monoclinic In2HgCu2Se3S2 (Cm) by SCAN (remark: doubtful: it includes the strain energy of another functional's geometry) -> energy of mixing from Cu2HgIn2S5 and Cu2HgIn2Se5 in the Cm structure 0.422 meV/atom
Cu2HgIn2SeS4 (Cm) by N12-SX (remark: doubtful: it includes the strain energy of another functional's geometry) -> energy of mixing from Cu2HgIn2S5 and Cu2HgIn2Se5 in the Cm structure 4.651 meV/atom